{"formula": "Li2Ca4AgCd", "sg": "No. 166", "xc": "PBE", "E_f [eV/atom]": -0.2}
{"formula": "InCuSc2O4", "sg": "P-6m2", "xc": "MACE-MPA-0 (machine-learned potential)", "E_f [eV/atom]": -2.6}
{"formula": "ordered Si2.5Ge0.5C2", "sg": "No. 160", "xc": "LAK", "remark": "doubtful: it includes the strain energy of another functional's geometry", "E_f [eV/atom]": 0.1}
{"formula": "In7As3Sb4", "sg": "No. 8", "xc": "r²SCAN+D4", "remark": "doubtful: it includes the strain energy of another functional's geometry", "E_f [eV/atom]": -0.3}
{"formula": "Y2MnFeO6", "sg": "No. 187", "xc": "PBEsol", "remark": "not the ground state", "E_f [eV/atom]": -2.5}
{"formula": "alpha-ZrSi", "xc": "PBE", "E_f [eV/atom]": -0.9, "experiment": "formation enthalpy = -37 kcal/mol (FeB type, 298 K)"}
{"formula": "LuMn3Ni4O12", "sg": "Im-3", "xc": "PBE+U", "E_f [eV/atom]": -1.7}
{"formula": "SbBN2", "sg": "R3m", "xc": "PET-OMat-S (machine-learned potential)", "E_f [eV/atom]": 0.3}
{"formula": "Cd3BeS2Se2", "sg": "P3m1", "xc": "PBE", "E_f [eV/atom]": -0.6}
{"formula": "Ru3NiPt2Al6", "sg": "No. 65", "xc": "r2SCAN", "E_f [eV/atom]": -0.9}
{"formula": "ErCr4Tl8", "sg": "No. 139", "xc": "PBE", "E_f [eV/atom]": 0.4}
{"formula": "Cd2BiCl", "sg": "No. 160", "xc": "LDA", "E_f [eV/atom]": -0.2}